With r2SCAN, we obtain for Nb6RuZn (I4/mmm) a reflectance at a wavelength of 450 nm of 57 %, a reflectance at a wavelength of 550 nm of 64 %, a reflectance at a wavelength of 633 nm of 64 % and a reflectance at a wavelength of 650 nm of 64 %.
Calculations on Nb2MnSi3 (P6_3/mmc) with r2SCAN yield a ρ × λ (worst axis) of 26.9 ×10⁻¹⁶ Ω m² and a spin polarisation of the current of 5 %.
With r2SCAN, we obtain for CuPtF6 (P-1) a Pugh's ductility index (B/G) of 2.25, a longitudinal sound velocity v_L of 3.37 km s⁻¹, a transverse wave speed c_T of 1.78 km s⁻¹, a mean sound speed of 1.99 km s⁻¹, a θ_D of 258 K and a minimum lattice thermal conductivity κ_min of 0.73 W/(m·K).
Calculations on BaMnIrP2 (I-4m2) with r2SCAN yield a DOS at E_F with SOC of 0.29 per eV per atom.
With HSE06, we obtain for CsCeNb2O7 (P4/mmm) a computed band gap of 2.09 eV.
With r2SCAN shifted to the HSE06 gap, we obtain for CaCd3F8 (Pm-3m) a long-wavelength refractive index of 1.56, a high-frequency relative permittivity of 2.42, a 589 nm refractive index of 1.57, an Abbe number (ν_d) of 73, an E_onset (direct absorption, α = 1/μm) of 6.64 eV and a computed absorption threshold measured from the band-gap energy of 0.87 eV.
Calculations on Ba2Rh2In (Immm) with r2SCAN yield a Ba 5d projected DOS at the Fermi level (states/eV per Ba atom) of 0.42, a Rh 4d projected DOS at the Fermi level (states/eV per Rh atom) of 0.51, an In 5s projected DOS at the Fermi level (states/eV per In atom) of 0.068 and an In 5p projected DOS at the Fermi level (states/eV per In atom) of 0.51.
With HSE06, we obtain for Rb2(SH)I (P2_1/m) a computed band gap of 4.53 eV.